| compound | symmetry | case | functional | remark | result |
|---|---|---|---|---|---|
| NaAlMo$_2$O$_8$ (sodium aluminum molybdate) | #3 | - | PBE | doubtful | hole mass (harmonic mean over directions) 2.765 m_e |
| Ni$_4$SiGe$_3$ | #6 | biaxially strained by +2% in the (001) plane | TPSS | - | calculated band gap 0.00 eV |
| Al$_2$InGaS$_6$ | #146 | - | WC | - | hole mass (harmonic mean over directions) 0.647 m_e |
| TaReS$_2$Te$_2$ | #156 | - | r²SCAN+rVV10 | - | density of states within about 0.2 eV of the Fermi level 0.815 states/eV per atom |
| NaLiNb$_2$O$_6$ | #146 | +1.5% shear, axes [0001] and [1$\bar{1}$00] | PBE | - | mean electron effective mass 1.20 m_e |
| Zn$_2$SSe | #156 | biaxially strained by -2.4% in the (0001) plane | r²SCAN | - | mean electron effective mass 0.17 m_e |
| SnPbSeTe | #123 | uniaxial [001] strain of -1.5% | PET-OMAD-S (machine-learned potential) | - | energy relative to the unstrained cell 2.774 meV/atom; uniaxial stress, positive in tension -2.033 GPa |
| PbBe$_2$Ge$_2$ | #129 | - | WC | doubtful: it includes the strain energy of another functional's geometry | formation energy 0.26 eV/atom |
| ZrPtS$_4$ | - | two-dimensional crystal, uniaxially strained by +0.8% along a shortest lattice vector | GFN1-xTB (tight binding) | - | calculated band gap 0.74 eV |
| MgZn$_3$S$_2$Se$_2$ | #156 | uniaxial [1$\bar{1}$00] strain of +3% | optB88-vdW | - | mean electron effective mass 0.16 m_e |
| Ag2Ga2SSe3 | P3m1 | - | optB88-vdW | - | density of states within about 0.2 eV of the Fermi level 0.671 states/eV per atom |
| Pb2FeNbO6 | P4/mmm | +2.4% biaxial strain in the (001) plane | PBE | not the ground state | volume 13.3 Å³/atom |